First-principles data

Crystal; Symmetry; System; Functional; Cell parameter a [angstrom]; Cell length b [angstrom]; c [angstrom]; Average distance from the dopant site to its 4 nearest neighbors [angstrom]; per-atom volume change ΔV/V_0 [%]
Hg3ZnS2Se2; #25; As_Se, 1 out of 8; DFT-r2SCAN; 4.123; 8.377; 5.976; 2.504; -0.370